hydroxylated monoclinic HfO2(-111), with 2.3 terminal OH and 2.3 bridging OH per nm², surface Hf atom (bonded to 6 O, and to Cl of the adsorbate; 1.9 Å below the adsorbate-free surface's top heavy atom; one of 2 alike) beside the adsorbed product of the step O-H* + Si2Cl6 → O-Si(SiCl3)Cl2* + HCl (SiCl3 = trichlorosilyl), coverage 0.76 per nm² by PBEsol ΔSCF on r2SCAN+rVV10 geometries (remark: its lab check passed, but had no case like this; its calibration, in a metal, may not carry over; the product may have lower forms; less sure, as electrons probably drifted into a level that the hole pulls down; less sure for a transition metal in a compound) → Hf 4f7/2 core-electron binding energy (CEBE) from the adsorbate-free substrate's vacuum level on a scale anchored to one measured line 21.13 eV